Calculated properties

rev-vdW-DF2 gives cyclic C(CC)CCH(O)CCHCH adsorbed on the Mo(111) surface a q_ads (Bader) of -3.25 e, a work function shift on adsorption at 1 adsorbate per 1.2 nm² of -0.11 eV and a highest adsorbate normal-mode frequency (harmonic approximation) of 3102 cm⁻¹.

r2SCAN+rVV10 gives HCOOH adsorbed on the fluorinated wurtzite ZnO(10-10) surface with a surface F density of 11.9 nm⁻² (coverage 0.75 per nm², intact) (remark: the surface is metastable, as it has a lower form; at best metastable, as a reacted form is lower in r2SCAN+rVV10) an adsorbate net charge from Bader analysis of 0.05 e and an adsorption-induced vacuum level shift of -0.47 eV.

rev-vdW-DF2 gives CH2CHCH on the (0001) surface of ruthenium a q_ads (Bader) of -0.58 e, a work function shift on adsorption at 1 adsorbate per 1.02 nm² of -0.61 eV and a highest adsorbate normal-mode frequency (harmonic approximation) of 3041 cm⁻¹.

r2SCAN+rVV10 gives Mo(NMe2)4 adsorbed on amorphous SiO2 with 4.1 F per nm² (coverage 0.69 per nm², intact) (remark: one small patch, and a learned potential made the glass; the surface is metastable, as it has a lower form; at best metastable, as a reacted form is lower in r2SCAN+rVV10) an adsorbate net charge from Bader analysis of 0.10 e and an adsorption-induced vacuum level shift of -1.28 eV.

rev-vdW-DF2 predicts that CH3C(CH2)CH2 adsorbed on Al/Sc-terminated Al3Sc(111) has a q_ads (Bader) of -0.74 e, a work function shift on adsorption at 1 adsorbate per 1.16 nm² of -0.44 eV and a highest adsorbate normal-mode frequency (harmonic approximation) of 3125 cm⁻¹.

rev-vdW-DF2 predicts that BBB on the (111) surface of iridium has a q_ads (Bader) of 0.48 e, a work function shift on adsorption at 1 adsorbate per 1.03 nm² of -0.11 eV and a highest adsorbate normal-mode frequency (harmonic approximation) of 924 cm⁻¹.

rev-vdW-DF2 predicts that the CH3CH2CH/TiSi2(021) adsorption system (C49 phase, Si outermost layer, axes ordered a < c < b) has a q_ads (Bader) of -1.02 e, a work function shift on adsorption at 1 adsorbate per 1.36 nm² of -0.14 eV and a highest adsorbate normal-mode frequency (harmonic approximation) of 3000 cm⁻¹.

r2SCAN+rVV10 predicts that PH3 adsorbed on TiN(111) terminated by a complete O layer on the sites of the next N layer (coverage 1.08 per nm², intact) (remark: an idealized termination) has an adsorbate net charge from Bader analysis of 0.02 e and an adsorption-induced work function change of -0.10 eV.

r2SCAN+rVV10 gives hexane adsorbed on bare Cu(111) (coverage 0.67 per nm², intact) an adsorbate net charge from Bader analysis of -0.06 e and an adsorption-induced work function change of -0.44 eV.

rev-vdW-DF2 predicts that adsorbed CH3CH(CH3)NCHC on Si-terminated CoSi2(111) has a q_ads (Bader) of -1.46 e, a work function shift on adsorption at 1 adsorbate per 1.12 nm² of -0.82 eV and a highest adsorbate normal-mode frequency (harmonic approximation) of 3037 cm⁻¹.

r2SCAN+rVV10 predicts that SiH(NMe2)3 adsorbed on hydroxylated monoclinic HfO2(-111), with 2.3 terminal OH and 2.3 bridging OH per nm² (coverage 0.76 per nm², intact) has an adsorbate net charge from Bader analysis of 0.07 e and an adsorption-induced vacuum level shift of -0.68 eV.

r2SCAN+rVV10 gives hydroxylated monoclinic ZrO2(-111) with 2.3 terminal OH, 2.3 bridging OH and 2.3 H2O per nm², with H2S adsorbed (coverage 0.75 per nm², intact) an adsorbate net charge from Bader analysis of 0.06 e and an adsorption-induced vacuum level shift of -0.27 eV.

r2SCAN+rVV10 gives SiH3 on the Si(100)-(2×1):H surface, one H on every dimer atom (coverage 0.85 per nm², intact) (remark: a bond of the surface opens; some Bader basins are ill defined) an adsorbate net charge from Bader analysis of 0.01 e.

rev-vdW-DF2 predicts that SiIN(C(CH3)(NCH3))(CH3) adsorbed on Ni-terminated δ-Ni2Si(100) (axes b < a < c) (remark: an adsorbate has partly split) has a q_ads (Bader) of 0.22 e, a work function shift on adsorption at 1 adsorbate per 1.05 nm² of -1.22 eV and a highest adsorbate normal-mode frequency (harmonic approximation) of 3073 cm⁻¹.

r2SCAN+rVV10 predicts that HCl/α-MoO3(010) (clean surface) (coverage 0.77 per nm², intact) has an adsorbate net charge from Bader analysis of 0.02 e and an adsorption-induced vacuum level shift of 0.02 eV.

r2SCAN+rVV10 predicts that HI adsorbed on bare Rh(111) (coverage 1.01 per nm², intact) (remark: at best metastable, as a reacted form is lower in r2SCAN+rVV10) has an adsorbate net charge from Bader analysis of 0.20 e and an adsorption-induced work function change of -0.69 eV.

r2SCAN+rVV10 predicts that adsorbed NH3 on rutile TiO2(110) after fluorination to 5.2 terminal plus 5.2 bridging F per nm² (coverage 0.87 per nm², intact) (remark: the surface is metastable, as it has a lower form) has an adsorbate net charge from Bader analysis of 0.23 e and an adsorption-induced vacuum level shift of -0.90 eV.

rev-vdW-DF2 predicts that cyclic CH(SiCl2)CHCHCHCH adsorbed on Si-terminated Mo3Si(110) has a q_ads (Bader) of -1.61 e, a work function shift on adsorption at 1 adsorbate per 1.35 nm² of 0.21 eV and a highest adsorbate normal-mode frequency (harmonic approximation) of 3016 cm⁻¹.

r2SCAN+rVV10 gives CoCp2 adsorbed on Si0.5Ge0.5(100)-(2×1), with one Cl on each dimer atom (coverage 0.82 per nm², intact) (remark: the gap nearly closes, so it's sensitive to the cell and method; one random arrangement of the alloy) an adsorbate net charge from Bader analysis of 0.48 e, an adsorption-induced vacuum level shift of -1.90 eV and an absolute Hirshfeld spin moment of the adsorbate of 0.46 μB.

rev-vdW-DF2 gives SiH3 adsorbed on Si-terminated ZrSi2(021) (axes c < a < b) a q_ads (Bader) of -0.16 e, a work function shift on adsorption at 1 adsorbate per 0.92 nm² of -0.29 eV and a highest adsorbate normal-mode frequency (harmonic approximation) of 2169 cm⁻¹.

r2SCAN+rVV10 gives a trimethylindium molecule adsorbed on the bare (10-10) surface of GaN (coverage 1.01 per nm², intact) (remark: at best metastable, as a reacted form is lower in r2SCAN+rVV10) an adsorbate net charge from Bader analysis of -0.03 e and an adsorption-induced vacuum level shift of -0.05 eV.

r2SCAN+rVV10 gives XeF2 on hydroxylated α-Al2O3(0001) with 15.3 bridging OH per nm² (coverage 0.73 per nm², intact) an adsorbate net charge from Bader analysis of -0.02 e and an adsorption-induced vacuum level shift of 0.43 eV.

rev-vdW-DF2 predicts that CH2CN adsorbed on Al-terminated RuAl(100) has a q_ads (Bader) of -2.36 e, a work function shift on adsorption at 1 adsorbate per 1.07 nm² of 0.32 eV and a highest adsorbate normal-mode frequency (harmonic approximation) of 3064 cm⁻¹.

r2SCAN+rVV10 predicts that O3 adsorption on clean P4_2/mnm SnO2(110) (coverage 0.78 per nm², intact) has an adsorbate net charge from Bader analysis of -0.43 e and an adsorption-induced vacuum level shift of -0.01 eV.